{"compound": "lead uranate (PbUO4)", "space_group": "No. 57", "system": "uranium vacancy (V_U)", "method": "r2SCAN with HSE06 band edges", "free-to-bound emission linewidth at 300 K (electron capture in charge state -2) [eV]": 0.61}
{"compound": "Li2Mg2(SO4)3", "space_group": "No. 60", "system": "zinc substitutional on lithium (Zn_Li)", "method": "r2SCAN with HSE06 band edges", "remark": "further charges may be stable", "photoluminescence linewidth at 300 K for recombination of a valence-band hole with the defect in charge state -1 [eV]": 0.79}
{"compound": "Ca2HfZrO6", "space_group": "P21/c", "system": "N on O's site, site 4e at 0.14 0.2 0.44", "method": "r2SCAN with HSE06 band edges", "remark": "further charges may be stable", "free-to-bound emission linewidth at 300 K (electron capture in charge state 0) [eV]": 0.69}
{"compound": "Sr3Al2P4", "space_group": "No. 15", "system": "cobalt substitutional on aluminum (Co_Al)", "method": "r2SCAN with HSE06 band edges", "free-to-bound emission linewidth at 300 K (electron capture in charge state 0) [eV]": 0.33}